Computed values

## C3 Hf2 Ta1 [P-3m1]
LDA results
C33: 555.8 GPa
C44: 243.8 GPa
Poisson's ratio from the Hill-averaged bulk and shear moduli: 0.202
longitudinal wave velocity of the polycrystalline aggregate: 6.558 km/s
transverse elastic wave velocity in the polycrystal: 4.009 km/s
θ_D from the mean sound velocity: 583.2 K

## cristobalite-like boron orthophosphate, at 8 GPa
PBEsol results
C33: 207.0 GPa
C44: 86.08 GPa
Poisson's ratio from the Hill-averaged bulk and shear moduli: 0.195
longitudinal wave velocity of the polycrystalline aggregate: 7.546 km/s
transverse elastic wave velocity in the polycrystal: 4.646 km/s
θ_D from the mean sound velocity: 722.7 K

## Ge1 Si3 [P3m1]
PBEsol results
C33: 201.2 GPa
C44: 46.02 GPa
Poisson's ratio from the Hill-averaged bulk and shear moduli: 0.225
calculated Vickers hardness (empirical relation): 8.904 GPa
longitudinal wave velocity of the polycrystalline aggregate: 7.245 km/s
transverse elastic wave velocity in the polycrystal: 4.318 km/s

## B3 N2 P1 [I-4m2]
GFN1-xTB (tight binding) results
C33: 535.2 GPa
C44: 264.2 GPa
Poisson's ratio from the Hill-averaged bulk and shear moduli: 0.173
calculated Vickers hardness (empirical relation): 34.92 GPa
longitudinal wave velocity of the polycrystalline aggregate: 13.43 km/s
transverse elastic wave velocity in the polycrystal: 8.442 km/s